Computed values

Mg6Ga5 (space group C2/m)
functional: DFT (r2SCAN)
intraband plasma frequency: 5.87 eV
rms band velocity at the Fermi level: 8.76 ×10⁵ m/s
electrical resistivity times electron MFP: 13.8 ×10⁻¹⁶ Ω m²
minimum plasma energy ħω_p: 5.22 eV
max. plasma freq.: 6.72 eV
figure of merit ρλ along the optimal transport axis: 11.4 ×10⁻¹⁶ Ω m²

Hf3Ge2 (space group No. 127)
functional: DFT (r2SCAN)
intraband plasma frequency: 3.40 eV
rms band velocity at the Fermi level: 3.68 ×10⁵ m/s
electrical resistivity times electron MFP: 16.2 ×10⁻¹⁶ Ω m²
minimum plasma energy ħω_p: 3.23 eV
max. plasma freq.: 3.72 eV
figure of merit ρλ along the optimal transport axis: 13.1 ×10⁻¹⁶ Ω m²

ZrAu2 (space group No. 191)
functional: DFT (r2SCAN)
intraband plasma frequency: 5.56 eV
rms band velocity at the Fermi level: 6.25 ×10⁵ m/s
electrical resistivity times electron MFP: 10.6 ×10⁻¹⁶ Ω m²
minimum plasma energy ħω_p: 5.03 eV
max. plasma freq.: 6.49 eV
figure of merit ρλ along the optimal transport axis: 7.56 ×10⁻¹⁶ Ω m²

CaIrGe3 (space group No. 107)
functional: DFT (r2SCAN)
intraband plasma frequency: 4.19 eV
rms band velocity at the Fermi level: 6.43 ×10⁵ m/s
electrical resistivity times electron MFP: 18.9 ×10⁻¹⁶ Ω m²
minimum plasma energy ħω_p: 3.78 eV
max. plasma freq.: 4.89 eV
figure of merit ρλ along the optimal transport axis: 13.5 ×10⁻¹⁶ Ω m²